Calculated properties

Formula & Space group & Case & Method & Remark & Result & experiment \\
\hline
Si nitride Si-N scission by H3PO4 (Si(NH2)3-NH2 cluster, aqueous phase) & - & with 6 extra explicit water molecules and 1 M etchant, via an associative route & r2SCAN-D4/SMD//B3LYP-D4 & this method missed its lab check; ωB97M-V's Si-N barriers are far below those from measured etch rates & ΔG‡(25 °C, largest rise from reactants or any earlier minimum) 47.0 kJ mol⁻¹; base-10 logarithm of the per-bond Eyring rate in s⁻¹ at 25 °C and an etchant concentration of 1 mol L⁻¹ 4.6 & - \\
hydroxylated α-Al2O3(0001), with 15.3 bridging OH per nm² & - & N atom (in a molecule with no bond to the surface; bonded to C and W; one of 2 alike) of intact adsorbed W(NtBu)2(NMe2)2, coverage 0.73 per nm² & r2SCAN on r2SCAN+rVV10 geometries & - & N Bader charge (ground state) -1.25 e; final-state Bader charge of N, including the core-hole charge -1.13 e; Bader electron gain ΔN of the adsorbate in response to core ionization (overestimates the transferred charge) 0.06 & - \\
cubic Y2O3 & Ia-3 & N on O's site next to a vacancy of O, charge +2, spin 1/2, about C1 symmetry, nucleus: O with 4 Y at 2.22 to 2.42 Å, 4.16 Å from the atom with the most spin & HSE & - & p-orbital spin population in the atom's PAW sphere 0.011 electrons & - \\
P21/c monoclinic phase of ZrO2 with Sc dopants on 6.25% of cation sites and W co-dopants on 3.12% & - & fully relaxed, single Zr29Sc2WO64 SQS & r2SCAN+rVV10 & - & lattice parameter β of the monoclinic cell 99.2 °; cell volume normalised by the number of cation sites 34.82 Å³ & - \\
monoclinic HfO2 & P21/c, No. 14 & (Ca(Hf) + N(O)) complex, most favourable atomic arrangement for each defect charge & HSE & the supercell may bias an open shell's anisotropy; not checked against measurements & change in defect formation energy at -1.5% volumetric strain under hydrostatic deformation, charge state +2, Fermi level at the VBM 190 meV; change in defect formation energy at +1.5% volumetric strain under hydrostatic deformation, charge state +2, Fermi level at the VBM -208 meV; E_form(ε_biax = -2%) − E_form(ε_biax = 0), (001) plane, q = +2, EF = EV 303 meV; E_form(ε_biax = +2%) − E_form(ε_biax = 0), (001) plane, q = +2, EF = EV -468 meV; formation energy relative to the unstrained crystal at -1% strain under [100] uniaxial stress, charge +2, Fermi energy at the valence band edge 41 meV; formation energy relative to the unstrained crystal at +1% strain under [100] uniaxial stress, charge +2, Fermi energy at the valence band edge -48 meV & - \\
4H-SiC & P63mc, No. 186 & (C(Si) + v(Si)) complex, one Si(h) and one Si(k) site, total magnetic moment 0 μB in charge state 0 and 1 μB in charge state -1, metastable configuration for charge -1 & HISS & the spin is unsure; may be a broken-symmetry spin state & configuration coordinate displacement ΔQ for the 0/-1 transition 0.93 amu^½ Å; maximum atomic displacement between charge states 0 and -1 0.13 Å & - \\
wurtzite GaN & - & (Cd(Ga) + Zn(Ga)) complex, charge -1, spin 1/2, about C1 symmetry, nucleus: Ga with 4 N at 1.92 to 1.96 Å, 3.54 Å from the atom with the most spin & PBEsol on HSE06 geometries & the isotropic part lacks core polarization & ⁶⁹Ga isotropic hyperfine coupling -22.5 MHz; b(⁶⁹Ga) (axial hf term, A∥ = a + 2b) 0.64 MHz & - \\
hydroxylated hexagonal La2O3(0001), with 10.0 OH per nm² & - & surface O atom (bonded to 5 La; 3.3 Å below the adsorbate-free surface's top heavy atom) beside the adsorbed product of the step O-H* + AlCl3 → O-AlCl2* + HCl, coverage 0.83 per nm² & r2SCAN ΔSCF on r2SCAN+rVV10 geometries & its lab check passed, but had no case like this; one of several forms of this termination; the surface is metastable, as it has a lower form; the product may have lower forms; a little less sure, as it converged slowly & EB(O 1s) (adsorbate-free surface E_vac = 0, calibrated to one experimental line) 531.61 eV & - \\
elementary step CHC(O)CC(O)O* + * → CHC(O)CCO* + O* on Ir(100) & - & - & r2SCAN+rVV10//rev-vdW-DF2 & not checked against measurements & reaction energy for separately adsorbed reactants and products 0.43 eV & - \\
a single Ag adatom at an A step (with a square microfacet) of Re(0001) & - & - & r2SCAN+rVV10 & - & first-neighbor distance to Re at the foot of the step 2.79 Å; qB at the foot of the step -0.10 e; absolute value of the Hirshfeld magnetic moment at the step's foot 0.00 Bohr magnetons & - \\
reaction Ni(EtCp)2(g) + 2/3 Si3H8(g) → NiSi2(s) + EtCpH(g) + cyclo[C(CHCH3)CHCHCHCH](g) + 8/3 H2(g) & - & EtCpH: 1-ethylcyclopentadiene & r2SCAN+rVV10//rev-vdW-DF2 & this method missed its lab check, putting depositions too far uphill & reaction energy (electronic) -0.81 eV; ΔrG at 200 °C, pi = 1 bar for every gas -2.62 eV; ΔrG at 300 °C, pi = 1 bar for every gas -2.96 eV; ΔrG at 400 °C, pi = 1 bar for every gas -3.30 eV & - \\
baddeleyite (ZrO2) & - & Au(Zr) center, M_tot = 1 μ_B at q = -4, M_tot = 0 μ_B at q = -5 & DD-r2SCAN & it has rearranged away from the named sites; one charge is never the lowest (negative U); an unsure charge correction; the host also self-traps holes; such values missed their lab check & vertical PL energy, valence band hole captured by the defect at q = -5 3.24 eV; vertical photoionisation energy for hole release from charge state -4 5.88 eV & - \\
In-Ga-O in the amorphous phase (In:Ga at. ratio 1:5) & - & Ga atom (bonded to 4 O; 2.64 Å from the defect) at an O vacancy holding one H (charge -1; as H on metal; the missing O was bonded to 3 Ga; nearest metals Ga at 1.8 Å, Ga at 1.8 Å, Ga at 2.0 Å, Ga at 3.3 Å and Ga at 3.6 Å) & r²SCAN & such values missed their lab check; a learned potential made the glass; metals trap two of the electrons, and in HSE06 such forms are almost never as stable as charge +1 & ⁷¹Ga quadrupole coupling constant (C_Q) 11.6 MHz; quadrupolar asymmetry parameter ηQ 0.20 & - \\
amorphous In-Ga-Zn oxide (In:Ga:Zn = 1:2:1) & - & O atom (bonded to 2 Ga and 1 Zn; 3.86 Å from the defect) at interstitial H (charge -1; as a hydroxyl; nearest metals Ga at 2.4 Å, Ga at 2.4 Å, In at 2.8 Å, Ga at 2.9 Å and Ga at 3.0 Å) & r²SCAN & such values missed their lab check; a learned potential made the glass; it may ionize in a larger cell; metals trap two of the electrons, and in HSE06 such forms are almost never as stable as charge +1; includes a lasting rearrangement of the glass & nuclear quadrupole coupling constant C_Q of ¹⁷O 4.90 MHz; quadrupolar asymmetry parameter ηQ 0.31 & - \\
adsorbate-free β-Ga2O3(010) & - & surface Ga atom (bonded to 3 O, and to F of the adsorbate; 0.1 Å below the adsorbate-free surface's top heavy atom) beside reacted hexafluorobutadiene (split into F (on Ga) and C4F5 (on Ga and O)), adsorbate coverage of 0.73 per nm² & r2SCAN on r2SCAN+rVV10 geometries & the surface is metastable, as it has a lower form; other products may be lower & Ga Bader charge (ground state) 1.94 e; final-state Bader charge of Ga, including the core-hole charge 2.35 e & - \\
clean Cu(111) surface & - & Ta atom (in Cl4Ta; bonded to 4 Cl, and to 4 Cu of the surface) of the adsorbed product of the step TaCl5 → TaCl4* + Cl*, adsorbate coverage of 1.14 per nm² & r2SCAN+rVV10 & the product may have lower forms & d_min(Ta–Cl) 2.29 Å; maximum bond distance r_max(Ta–Cl) 2.41 Å; shortest Ta–Cu bond length to the surface 2.41 Å; d_max(Ta–Cu) to the surface 3.10 Å; vertical distance above the highest heavy atom of the adsorbate-free surface 2.2 Å & - \\
amorphous Ga-Zn oxide (Ga:Zn = 5:1) & - & O atom (bonded to 3 Ga; 3.51 Å from the defect) at interstitial H (charge +1; as a hydroxyl; nearest metals Ga at 2.4 Å, Zn at 2.5 Å, Zn at 2.5 Å, Ga at 2.6 Å and Ga at 2.8 Å) & r²SCAN & not checked against measurements; a learned potential made the glass; without the cell's charged background, about 0.2 eV higher per unit of positive charge; with the core hole its sign may differ & initial-state O 1s binding energy relative to the average for oxygen in the defect-free film 0.88 eV; initial-state oxygen 1s core-electron binding energy minus that of the same atom without the defect 0.12 eV & - \\
CaO (100) surface, no adsorbates & - & reaction Ca* + Htfac(g) → Ca(tfac)* + H* (on O) (tfac = trifluoroacetylacetonate) at a top Ca atom (originally bonded to 5 O), A = 1.37 nm² per surface cell & HSE06-D3(BJ)//r2SCAN+rVV10 & not checked against measurements & reaction energy for uptake of the ligand -2.70 eV & - \\
(101)-oriented α-cristobalite SiO2 with a single-silanol surface concentration of 4.9 × 10¹⁴ cm⁻² & - & C atom (in CH3AlClO3; bonded to 2 H, O and Al) of the adsorbed product of the step O-AlMeCl* + O3 → O-AlCl(CH2-OOOH)* (earlier: AlMe2Cl monomer binds at O-H and loses Me as CH4), adsorbate coverage of 0.61 per nm² & PBEsol ΔSCF on r2SCAN+rVV10 geometries & not checked against measurements; the product may have lower forms & C 1s BE shift from the vapor-phase Me2AlCl value for C with bonds to 3 H and Al 1.11 eV & - \\
VSi2(10-11) surface & P6222, No. 180 & C40 structure, 16.7 Å slab, relaxed in the 1×1 cell, a corrugated cut whose sides interlock by 0.03 Å, with Si outermost on both sides & r²SCAN & r2SCAN probably overstates the clean faces' magnetism & vacuum work function 4.73 eV & VSi2 (P6222): work function = 3.2 eV (298 K) \\
added fluorine atom in amorphous Ru70Ta30 & - & ensemble average over cells & r2SCAN on a learned potential's geometries & a learned potential made the glass; too high, as those sites weren't relaxed in DFT & median site-energy offset above the most stable site, excluding it 2.17 eV & - \\
Ga-Zn-O in the amorphous phase (Ga:Zn at. ratio 2:1) & - & Ga atom (bonded to 4 O; 3.74 Å from the defect) at an O vacancy with one H 2.8 Å away (charge -1; as H on metal; the missing O was bonded to 2 Ga and 1 Zn; the metals nearest to the vacant site are Ga at 1.5 Å, Ga at 1.5 Å, Zn at 2.6 Å, Ga at 3.5 Å and Zn at 3.5 Å) & r²SCAN & such values missed their lab check; a learned potential made the glass; metals trap two of the electrons & ⁷¹Ga quadrupole coupling constant (C_Q) 12.7 MHz; quadrupolar asymmetry parameter ηQ 0.80 & - \\
4H-SiC substrate with its polar faces covered by nitrided SiO2 & - & interstitial H (charge 0; spin moment 1 μB; 2.1 Å into the 4H-SiC from the interface at the C face (000-1) of 4H-SiC; nearest its centre are H at 0.0 Å, C at 1.1 Å and C at 1.9 Å) in a stack & PBEsol on HSE06 geometries & atoms' shifts narrowly missed their lab check; one small model of the interface & initial-state C 1s BE with the defect minus that without it, for one atom 1.1 Å from the defect center -2.03 eV; initial-state C 1s BE with the defect minus that without it, for one atom 1.9 Å from the defect center 0.19 eV; defect-induced Si 2p BE shift without final-state effects (one atom 2.2 Å from the defect center, 3rd highest signed value of the 3 site types there) -0.10 eV; initial-state Si 2p core-electron binding energy shift (ΔCEBE) induced by the defect on one atom lying 2.2 Å from its centre, the 2nd of 3 classes at that radius from highest to lowest value 0.02 eV; defect-induced chemical shift of the silicon 2p binding energy (initial state, one atom, highest value among 3 environments at 2.2 Å from the defect centre) 0.13 eV; initial-state C 1s core-electron binding energy shift (ΔCEBE) induced by the defect on one atom lying 2.4 Å from its centre, the lower in value of 2 classes at that radius -0.24 eV & - \\
AlSb & F-43m, No. 216 & pure shear stress on the (111) plane in the [1-10] direction & r²SCAN & not checked against measurements & engineering shear strain γ at the ideal shear strength 31.5 % & - \\
breaking of the Ge-O bond in a cluster model of SiGe oxide, GeF3-OSiH3, on reaction with HCl in the aqueous phase & - & extra explicit H2O: 3, etchant: 1 mol/L, preassociated, mechanism: associative & r2SCAN-D4/SMD//B3LYP-D4 & this method missed its lab check; the change with temperature is unreliable & log10 k (Eyring, per bond, k in s⁻¹, 80 °C, 1 M preassociated etchant) 7.6 & - \\
interstitial F in amorphous In-Ga-Zn oxide (In:Ga:Zn = 1:1:4) & - & mean over sites & HSE06 (relaxed in HSE06) & a learned potential made the glass; not checked against measurements; a lower hop is often missed; one hop doesn't show how mobile it is & lowest Em for one F hop, q = -1 0.80 eV & - \\
c-BN & - & Mn(B) center, charge +2, spin 1, about Td symmetry, nucleus: B with 4 N at 1.54 to 1.58 Å, 2.63 Å from the atom with the most spin, mean of 12 alike & r2SCAN on HSE06 geometries & - & CQ(¹¹B) 0.94 MHz; Voronoi spin population of the atom 0.013 electrons & - \\
reaction 178/5 CuAl(s) + Cu(hfac)2(g) → 61/15 Cu9Al4(s) + 4/3 Al2O3(s) + 19/6 Al4C3(s) + 4 AlF3(s) + 1/2 CH4(g) & - & hfac: hexafluoroacetylacetonate & r2SCAN+rVV10//rev-vdW-DF2 & this method missed its lab check, putting depositions too far uphill & reaction energy (electronic) -52.62 eV; ΔrG at 200 °C, pi = 1 bar for every gas -50.97 eV; ΔrG at 300 °C, pi = 1 bar for every gas -50.56 eV; ΔrG at 400 °C, pi = 1 bar for every gas -50.18 eV & - \\
reaction Ru(dmbd)(CO)3* → Ru(dmbd)(CO)2* + CO* on Ru(10-15) & - & dmbd: 2,3-dimethylbutadiene & r2SCAN+rVV10//rev-vdW-DF2 & this method puts whole depositions too far uphill; a bond is so stretched that an adsorbate may be little more than its pieces & reaction energy for separately adsorbed reactants and products -1.21 eV & - \\
beta-MoSi2 & P6222, No. 180 & Mn(i) center & r2SCAN with HSE06 band edges & a lower state may be missing; a further charge may be stable; this method missed its lab check & most positive stable charge state 0.00 e & - \\
diamond cubic Si & Fd-3m & Au on Si's site next to Ga on Si's site, charge +1, spin 1/2, about Cs symmetry, nucleus: Si with 3 Si at 2.34 to 2.37 Å and 1 Ga at 2.39 Å, 6.12 Å from the atom with the most spin & r2SCAN on HSE06 geometries & the isotropic part lacks core polarization & ²⁹Si Fermi contact term -16.5 MHz; A_dip(²⁹Si) (A∥ = A_iso + 2A_dip) -4.88 MHz & - \\
bare β-Si3N4(0001) & - & N atom (in H6NSi3; bonded to 3 Si) of reacted trisilylamine (split into H6NSi3 (on N and Si) and 3 × H (on Si)), coverage 0.67 per nm² & PBEsol ΔSCF on r2SCAN+rVV10 geometries & not checked against measurements; the surface is metastable, as it has a lower form; other products may be lower & ΔBE(N 1s) vs. gas-phase SiH3(NSi2H6) (reference N bonded to 3 Si) 0.16 eV & - \\